Relaxed structures from a DFT study of Be on Ga's site next to a vacancy of As in GaAs (F-43m)

They can include metastable forms and reference structures, such as a clean host or a free molecule. Learned potentials proposed many of the starting structures, and made any amorphous part.

A periodic cell (As107BeGa107, charge -1, net moment 1 μB), relaxed in HSE06:
215
Lattice="0 0 -17.0037 17.0042 0 0 0 -17.0043 0" pbc="T T T"
Be 2.551 -8.212 -16.7
As 1.436 -15.555 -15.609
As 7.086 -15.582 -15.586
As 12.771 -15.577 -15.598
As 4.271 -12.713 -15.596
As 9.92 -12.749 -15.586
As 15.639 -12.719 -15.616
As 7.05 -9.934 -15.597
As 12.756 -9.917 -15.592
As 1.494 -9.83 -15.639
As 4.168 -7.156 -15.639
As 9.893 -7.098 -15.609
As 15.594 -7.08 -15.582
As 1.418 -4.252 -15.582
As 7.057 -4.296 -15.615
As 12.746 -4.253 -15.595
As 4.254 -1.414 -15.592
As 9.915 -1.429 -15.598
As 15.595 -1.404 -15.595
Ga 2.842 -16.985 -14.185
Ga 14.178 -16.996 -14.172
Ga 0.014 -14.154 -14.181
Ga 11.346 -14.165 -14.177
Ga 5.669 -14.15 -14.178
Ga 2.839 -11.295 -14.195
Ga 8.487 -11.331 -14.179
Ga 14.195 -11.33 -14.189
Ga 0.021 -8.507 -14.179
Ga 5.633 -8.502 -14.196
Ga 11.322 -8.504 -14.185
Ga 2.845 -5.683 -14.178
Ga 8.492 -5.676 -14.181
Ga 14.169 -5.667 -14.174
Ga 5.668 -2.853 -14.189
Ga 0.004 -2.827 -14.174
Ga 11.334 -2.836 -14.172
Ga 8.503 -0.004 -14.177
As 4.258 -15.581 -12.756
As 9.928 -15.59 -12.761
As 15.599 -15.575 -12.759
As 1.43 -12.731 -12.77
As 12.773 -12.747 -12.766
As 9.918 -9.92 -12.756
As 15.595 -9.913 -12.756
As 7.069 -7.092 -12.77
As 12.743 -7.085 -12.763
As 4.25 -4.253 -12.756
As 9.913 -4.258 -12.759
As 15.585 -4.243 -12.757
As 1.423 -1.401 -12.763
As 7.085 -1.431 -12.766
As 12.756 -1.414 -12.757
As 7.091 -12.753 -12.748
As 4.252 -9.914 -12.742
As 1.413 -7.075 -12.746
Ga 0.009 -16.994 -11.336
Ga 2.839 -14.157 -11.346
Ga 8.511 -14.174 -11.338
Ga 14.182 -14.163 -11.337
Ga 0.01 -11.332 -11.34
Ga 5.672 -11.334 -11.334
Ga 11.352 -11.331 -11.345
Ga 2.833 -8.495 -11.333
Ga 8.495 -8.501 -11.346
Ga 14.166 -8.497 -11.343
Ga 5.67 -5.672 -11.34
Ga 11.331 -5.671 -11.336
Ga 17.001 -5.659 -11.333
Ga 2.835 -2.824 -11.342
Ga 8.501 -2.84 -11.337
Ga 14.172 -2.83 -11.334
Ga 5.669 -0.01 -11.345
Ga 11.341 0.001 -11.336
As 1.427 -15.577 -9.916
As 7.093 -15.602 -9.928
As 12.764 -15.585 -9.92
As 4.255 -12.751 -9.918
As 9.94 -12.756 -9.928
As 15.598 -12.746 -9.914
As 1.419 -9.915 -9.916
As 7.089 -9.917 -9.918
As 12.759 -9.917 -9.909
As 4.253 -7.081 -9.916
As 9.914 -7.09 -9.916
As 15.577 -7.078 -9.921
As 7.084 -4.256 -9.914
As 12.752 -4.251 -9.918
As 1.416 -4.235 -9.921
As 4.255 -1.417 -9.909
As 9.922 -1.422 -9.921
As 15.593 -1.41 -9.918
Ga 2.842 -16.993 -8.487
Ga 14.18 -16.999 -8.496
Ga 0.014 -14.159 -8.492
Ga 5.675 -14.182 -8.515
Ga 11.352 -14.169 -8.497
Ga 2.848 -11.324 -8.495
Ga 8.52 -11.338 -8.516
Ga 14.188 -11.327 -8.488
Ga 5.662 -8.51 -8.495
Ga 11.33 -8.505 -8.487
Ga 16.998 -8.497 -8.508
Ga 2.835 -5.656 -8.508
Ga 8.497 -5.677 -8.492
Ga 14.165 -5.666 -8.491
Ga 0.004 -2.823 -8.491
Ga 5.665 -2.846 -8.488
Ga 11.336 -2.838 -8.496
Ga 8.507 -0.009 -8.497
As 4.26 -15.568 -7.066
As 9.933 -15.595 -7.085
As 15.6 -15.58 -7.077
As 7.113 -12.775 -7.12
As 1.431 -12.738 -7.073
As 12.769 -12.75 -7.075
As 4.255 -9.917 -7.069
As 9.905 -9.922 -7.066
As 15.609 -9.913 -7.064
As 1.404 -7.066 -7.109
As 7.076 -7.093 -7.073
As 12.752 -7.088 -7.067
As 4.251 -4.266 -7.064
As 9.918 -4.258 -7.077
As 15.587 -4.245 -7.077
As 1.426 -1.41 -7.067
As 7.088 -1.427 -7.076
As 12.759 -1.417 -7.083
Ga 8.515 -14.177 -5.672
Ga 14.195 -14.16 -5.65
Ga 5.709 -11.371 -5.699
Ga 11.343 -11.336 -5.662
Ga 2.807 -8.469 -5.68
Ga 0.002 -5.665 -5.661
Ga 8.498 -2.853 -5.65
Ga 14.172 -2.83 -5.656
Ga 5.674 -0.001 -5.662
Ga 11.347 -0.005 -5.658
Ga 0.015 -16.985 -5.648
Ga 2.854 -14.128 -5.634
Ga 0.044 -11.313 -5.631
Ga 8.465 -8.516 -5.634
Ga 14.187 -8.498 -5.648
Ga 5.651 -5.706 -5.632
Ga 11.322 -5.677 -5.648
Ga 2.836 -2.845 -5.648
As 7.098 -15.591 -4.252
As 9.929 -12.76 -4.252
As 1.44 -15.558 -4.233
As 12.768 -15.584 -4.245
As 4.289 -12.702 -4.226
As 15.617 -12.732 -4.235
As 7.039 -9.951 -4.225
As 1.478 -9.899 -4.213
As 12.758 -9.917 -4.242
As 4.237 -7.139 -4.214
As 9.896 -7.102 -4.233
As 15.613 -7.088 -4.228
As 1.426 -4.271 -4.229
As 7.07 -4.275 -4.235
As 12.753 -4.258 -4.242
As 4.254 -1.416 -4.243
As 9.922 -1.427 -4.245
As 15.6 -1.411 -4.242
Ga 2.852 -16.99 -2.821
Ga 14.206 -16.977 -2.823
Ga 5.693 -14.157 -2.84
Ga 11.346 -14.17 -2.828
Ga 0.126 -14.045 -2.808
Ga 8.494 -11.355 -2.84
Ga 14.186 -11.323 -2.823
Ga 3.265 -10.935 -2.774
Ga 5.272 -8.926 -2.775
Ga 0.05 -8.491 -2.798
Ga 11.327 -8.514 -2.821
Ga 8.383 -5.788 -2.807
Ga 2.829 -5.712 -2.799
Ga 14.179 -5.674 -2.827
Ga 11.315 -2.864 -2.823
Ga 0.012 -2.837 -2.828
Ga 5.661 -2.844 -2.823
Ga 8.508 -0.004 -2.828
As 1.627 -12.541 -1.468
As 6.879 -7.289 -1.468
As 4.262 -15.562 -1.414
As 9.927 -15.589 -1.414
As 15.654 -15.522 -1.431
As 7.082 -12.745 -1.406
As 12.762 -12.746 -1.415
As 9.899 -9.924 -1.414
As 15.605 -9.908 -1.412
As 12.752 -7.087 -1.415
As 4.246 -4.263 -1.412
As 9.859 -4.312 -1.431
As 15.599 -4.257 -1.411
As 1.425 -1.41 -1.415
As 7.084 -1.42 -1.415
As 12.763 -1.421 -1.423
As 1.493 -7.155 -1.327
Ga 5.576 -11.24 -0.117
Ga 0.014 -16.982 -0.004
Ga 5.669 -16.995 -0.005
Ga 8.502 -14.165 0
Ga 2.849 -14.102 -0.014
Ga 14.204 -14.149 -0.003
Ga 0.087 -11.284 -0.016
Ga 11.332 -11.331 -0.005
Ga 8.439 -8.512 -0.014
Ga 14.18 -8.498 0.001
Ga 0.023 -5.685 -0.01
Ga 5.622 -5.749 -0.016
Ga 11.32 -5.676 -0.004
Ga 8.487 -2.862 -0.003
Ga 2.836 -2.838 0.001
Ga 14.178 -2.836 0.001
Ga 11.347 -0.005 -0.001
